Computed values

DFT-PBEsol run on tetragonal Y₃ScAg₂(1 0 1) surface in P4/mmm, film 17.0 angstroms in thickness finished: work function = 3.4 eV
r²SCAN+rVV10 run on triclinic V₂Pt₃Se₅Te₅ in P1, neutral Va_{Pt} (site 1 of 3), 30-atom supercell finished: density of states within about 0.4 eV of the Fermi level = 0.344 states/eV per atom, spin polarisation near the Fermi level = 30.86 %, net spin moment of the cell = 3.245 μB, largest spin moment on one atom = 1.353 μB
DFT (LDA) run on Hg7STe6 in I-4m2, neutral Hg-on-Te antisite (site 3 of 3), 28-atom cell finished: largest spin moment on one atom = 0.000 μB
DFT-r2SCAN run on tetragonal Mg₂GeSe₄ in I4̄2m, neutral v_{Mg}, 35-atom supercell finished: mean outward shift of the defect site's first shell of neighbours = -0.201 Å, largest shift of a host atom = 0.223 Å
DFT (LDA) run on monoclinic Na₂Cu₂CrTe₄(0 1 0) surface in C2/m, film 4.0 angstroms in thickness finished: net magnetic moment = 0.2 μB per atom
SOGGA run on triclinic Ag₅Zn₂Ga₄ in P1̄, neutral v_{Ag} (site 2 of 3), 33-atom supercell finished: density of states within about 0.4 eV of the Fermi level = 0.281 states/eV per atom
DFT-PBEsol run on tetragonal BSi₂As in I4̄2d finished: lowest optical phonon at the zone centre (negative if imaginary) = 143.3 cm⁻¹
HSE12s run on cubic ScAgZn₂(1 1 0) surface in Fm3̄m, film 9.0 angstroms in thickness finished: calculated band gap = 0.0 eV
DFT-PBEsol run on Mg3YCu8 in Cm, Ni substituting for Cu (site 1 of 4), 1 in 24 finished: substitution energy = -0.2 eV
optB88-vdW run on rhombohedral HfZrSnSe₆ in R3, free-standing 2D crystal, 2-layer-thick film finished: ionization potential = 6.1 eV
DFT-PBEsol run on rhombohedral ordered In₁.₅Ga₁.₅Se₄ in R3̄m, neutral Ga_{Se} (next to 2 Ga and 2 In), 28 atoms per supercell, pure elements as reference finished: formation energy = 1.1 eV
DFT-r2SCAN run on triclinic MgHg₅SeTe₅ in P1, neutral v_{Hg} (site 3 of 5), 36-atom supercell finished: mean outward shift of the defect site's first shell of neighbours = -0.300 Å, largest shift of a host atom = 0.329 Å